DFT results

Task: estimate the TPSS result for P replacing N (site 1 of 4) in ordered Sc₀.₅Al₀.₅N (C2/m) (1 in 16) (remark: doubtful: it includes the strain energy of another functional's geometry).
Answer: substitution energy E_sub 3.93 eV

Q: What does PET-OMat-S (machine-learned potential) give for Zr4NiS8 (C2/m)?
A: The lowest q = 0 optical phonon frequency ν_opt (minus sign if imaginary) is -54.11 cm-1.

Q: What does PBEsol give for MgPt₃O₈ (R-3m)?
A: The theoretical Eg is 0.00 eV.

Q: What does HSE06 give for a (311) slab of L12 Ni₃In (4.4 Å film)?
A: The net magnetic moment μ is 0.66 μ_B/atom.